| Formula | Space group | Method | Result |
|---|---|---|---|
| triclinic C4H12BN | P-1 | r2SCAN+rVV10 | average Bader charge of C -0.05 e; average Bader charge of H -0.04 e; average Bader charge of B 1.96 e; average Bader charge of N -1.27 e |
| orthorhombic Sc3CP | Cmcm | r2SCAN meta-GGA | calculated energy band gap 0.00 eV |
| V3WCr4 | P4/mmm | r2SCAN meta-GGA | modulus of rigidity (G) 79.6 GPa; elastic modulus (E) 207 GPa; Poisson's ratio σ 0.30; mass density 8.77 g/cc; bulk modulus 170 GPa; elastic anisotropy (universal index) 0.97 |
| Na3Sc3VO8 | R-3m | HSE06 hybrid DFT | size of the largest magnetic moment inside any vanadium atomic sphere 0.81 μ_B |
| orthorhombic U2Sn2S7 | Imm2 | r2SCAN meta-GGA | absolute local spin moment on U including SOC 1.18 μ_B |
| orthorhombic Cs2MgInSb2 | Ibam | r2SCAN+rVV10 | EF-referenced center of mass of the occupied Sb 5s partial DOS -9.42 eV; Sb 5p orbital occupancy per atom 4.3; EF-referenced center of mass of the occupied Sb 5p partial DOS -2.55 eV |
| cubic Tl2CrCl6 | Fm-3m | r2SCAN+U+rVV10 | distance between the nearest chromium and chlorine atoms 2.30 Å; distance between the nearest thallium and chlorine atoms 3.36 Å |
| tetragonal La2Zn3Ga4Sn | P-4m2 | r2SCAN meta-GGA | unscreened free-carrier plasma energy ħω_p 3.11 eV; smallest principal value of unscreened ħω_p 1.90 eV; position of the lowest plasmon resonance 13.02 eV; negative of the ratio of the real to the imaginary part of the permittivity at 633 nm 0.11; solar absorptance at zero transmittance 36 %; fraction of daylight transmitted by a 10-nm-thick film 17 % |
| orthorhombic HgNiO | Cmmm | r2SCAN meta-GGA | absolute local spin moment on Ni including SOC 1.12 μ_B; absolute local spin moment on O including SOC 0.18 μ_B; total spin mag. moment incl. SO coupling 1.32 μB per formula unit |
| orthorhombic Zn5MnO4(BO3)2 | Pmc2_1 | r2SCAN+U | Mn magnetic moment 3.06 μ_B |
| tetragonal LaRh2GaSn | P4/nmm | r2SCAN meta-GGA | plasma energy ħω_p 3.54 eV; RMS Fermi velocity 3.42 ×10⁵ m/s; ρ·λ 15.2 ×10⁻¹⁶ Ω m²; lowest Drude plasma frequency 2.67 eV; maximum plasma frequency 3.91 eV; ρλ product along the best axis 12.3 ×10⁻¹⁶ Ω m² |
| Cu3B2P2O9(HPO4)(OH)2 | Cc | r2SCAN+U | average Bader charge of Cu 1.36 e; average Bader charge of H 0.65 e; average Bader charge of B 2.46 e; average Bader charge of P 3.90 e; average Bader charge of O -1.51 e |
| AgClF2 | P-1 | r2SCAN+rVV10 | Ag-site Vzz -13.7 ×10²¹ V/m²; asymmetry parameter η of the Ag EFG tensor 0.74; Cl-site Vzz 55.0 ×10²¹ V/m²; asymmetry parameter η of the Cl EFG tensor 0.03; absolute value of the nuclear quadrupole coupling constant of chlorine 109 MHz; highest Cl NQR frequency 54.3 MHz |
| monoclinic BaSc(BO3)2 | C2/c | r2SCAN meta-GGA | electron mass 6° off the [101] direction 1.4 mₑ; electron effective mass me* along the b direction 2.9 mₑ; electron mass 7° off the [10−1] direction 4.9 mₑ |
| Y2C | Cmcm | r2SCAN meta-GGA | ρλ product along the least favorable axis 72.8 ×10⁻¹⁶ Ω m²; degree of spin polarization of the current -22 % |
| monoclinic BaAg3As2 | C2/m | r2SCAN meta-GGA | N_5d(EF) of Ba in states/(eV·Ba atom) 0.16; N_4d(EF) of Ag in states/(eV·Ag atom) 0.051; N_4s(EF) of As in states/(eV·As atom) 0.030; N_4p(EF) of As in states/(eV·As atom) 0.36 |